First-principles data

α-cristobalite SiO$_2$(101) surface with 4.9 single silanols/nm², etch step (*O)3SiF + HCl(g) + H2O(g) → (*O)2SiClF + *OH + H2O(g) (HCl breaking the Si-O back bond, with H2O as the proton's relay), 1.63 nm² surface cell
functional: HSE06-D3(BJ)//r²SCAN+rVV10
remark: r2SCAN+rVV10 missed its lab check on barriers; a lower adsorbed state, with the proton already passed, may exist
activation barrier (from the adsorbed state): 1.65 eV